GGA-PBEsol predicts that Pd2CoNiGe2 (P-4m2) has a volume per atom of 13.2 Å³ per atom.

GGA-PBEsol gives Co$_2$PtNi (Amm2) (-3% biaxial strain parallel to (100)) (remark: doubtful) an E$_{strained}$ − E$_{unstrained}$ of 34.72 meV per atom and a mean biaxial stress (tension positive) of -16.32 GPa.

GGA-PBEsol predicts that MgCdSe2 (P4/mmm) has a volume per atom of 21.5 Å³ per atom.

SevenNet-0 (machine-learned potential) gives Pt4CoAl5 (P4/mmm) an elastic stiffness constant C$_{11}$ of 167.6 GPa, an elastic stiffness constant C$_{12}$ of 167.6 GPa, an elastic stiffness constant C$_{13}$ of 156.1 GPa, an elastic stiffness constant C$_{33}$ of 191.5 GPa and an elastic stiffness constant C$_{44}$ of -174.2 GPa.